Q: What does GGA-PBEsol give for the (010) surface of Sc2Pt3Si2 (Pbam) (4.3 Å film)?
A: The density of states within about 0.2 eV of the Fermi energy is 0.689 states/eV per atom.

Q: What does LDA give for the (100) surface plane of LaCo₂Ge₂ (I4/mmm) (6.0 Å film)?
A: The density of states within about 0.2 eV of the Fermi energy is 0.923 states/eV per atom.

Task: estimate the LDA result for a 2D sheet of alpha-TiCl₃ (1 layer).
Answer: density of states within about 0.2 eV of the Fermi energy 0.613 states/eV per atom, spin polarisation in the vicinity of the Fermi level 97.23 % and highest spin magnetic moment among all atomic sites 0.990 μ_B

Q: What does GGA-PBE give for the (311) surface of Rh (Fm-3m) (6.8 Å film)?
A: The density of states within about 0.2 eV of the Fermi energy is 1.687 states/eV per atom.

Task: estimate the r²SCAN result for the (100) surface plane of NiAl (C2/m) (5.3 Å film).
Answer: density of states within about 0.2 eV of the Fermi energy 0.667 states/eV per atom

Task: estimate the WC result for ordered PdGe₀.₅Si₀.₅ (Pmn2₁).
Answer: density of states within about 0.2 eV of the Fermi energy 0.241 states/eV per atom

Task: estimate the LDA result for the (001) surface plane of Ni₃Al₄ (C2/m) (13.6 Å film).
Answer: density of states within about 0.2 eV of the Fermi energy 0.526 states/eV per atom

Task: estimate the LDA result for a slab cut parallel to the (001) plane of PdAu₂ (about 12 Å thick, with Ag for the outermost Au).
Answer: density of states within about 0.2 eV of the Fermi energy 0.407 states/eV per atom